Computed values

r²SCAN on r²SCAN+rVV10 geometries gives a surface Si atom (bonded to H and 3 N; 0.2 Å below the adsorbate-free surface's top heavy atom; Si-N 1.74 to 1.77 Å; one of 2 alike) beside reacted trisilylamine (split into H6NSi3 (on N and Si) and 3 × H (on Si)) on β-Si3N4 (0001) surface without adsorbates (coverage 0.67 per nm²) (remark: the surface is metastable, as it has a lower form; other products may be lower) a ground-state partial charge on Si from Bader analysis of 2.96 e, a q_Bader(Si) with the core hole (hole charge included) of 2.69 e and a peak-to-peak variation of the initial-state silicon 2p3/2 shift among like atoms of 0.49 eV.

r2SCAN gives Cl at the C position in 4H-silicon carbide (4H polytype, charge +1, on the C site with 4 Si at 1.88 to 1.90 Å) (remark: the ground state's spin is unsure) a Si Bader charge (one atom, 2.2 Å from the defect center) of 2.71 e, an average Bader charge of 2 Si atoms 2.3 Å from the defect center of 2.70 e, a Si Bader charge (one atom, 2.6 Å from the defect center) of 1.96 e, an average Bader charge of 4 C atoms 3.1 Å from the defect center (lower-valued of 2 types at that distance) of -2.78 e and a mean Bader charge on the 8 C atoms in the higher-valued of 2 groups at 3.1 Å from the defect centre of -2.73 e.

r²SCAN on r²SCAN+rVV10 geometries predicts that a surface Si atom (bonded to O and 2 Si, and to O of the adsorbate; 1.5 Å below the adsorbate-free surface's top heavy atom) beside reacted COS (inserted into a surface Si-Si bond) on silicon (100) surface (2×1) whose dimers each carry one hydrogen atom and one OH group, with all the groups on the same side of the row (coverage 0.85 per nm²) (remark: the surface is metastable, as it has a lower form; other products may be lower) has a ground-state partial charge on Si from Bader analysis of 1.53 e and a q_Bader(Si) with the core hole (hole charge included) of 0.83 e.